GGA-PBEsol predicts that InIrO4 in I4_1md has an average DOS within approximately ±0.4 eV of the Fermi level of 0.545 states/eV per atom, a shear modulus (VRH average) of 58.38 GPa, an E_Hill of 160.2 GPa, a c11 of 390.5 GPa, a c12 of 44.26 GPa and a c13 of 160.7 GPa.

PET-OMat-S (machine-learned potential) gives GeSi8C in R3m (remark: without LO-TO splitting) a maximum zone-center phonon frequency (no LO-TO splitting) of 731 cm⁻¹.